{"compound": "TiFe2Co2Au", "space_group": "Imm2, orthorhombic", "method": "MVS", "remark": "doubtful", "near-Fermi-level density of states (DOS, window half-width ≈ 0.2 eV) [states/eV per atom]": 0.606, "spin polarization near EF [%]": -34.66, "max. atomic spin moment ms [μ_B]": 2.786}
{"compound": "AuGa", "space_group": "P6_3/mmc, hexagonal", "method": "GGA-PBEsol", "near-Fermi-level density of states (DOS, window half-width ≈ 0.2 eV) [states/eV per atom]": 0.339, "avg. Fermi velocity vF [10⁵ m/s]": 10.26, "direction-averaged Drude plasma frequency [eV]": 7.801, "intraband plasma frequency ωp (E ∥ ab) [eV]": 8.053, "bare c-axis plasma frequency ωp,c [eV]": 7.270, "ρ0λ averaged over transport directions [10⁻¹⁶ Ω m²]": 9.495}